We ran PBE+U on CsCuMnF6 in C2/c and found that its volume is 16.5 Å³/atom.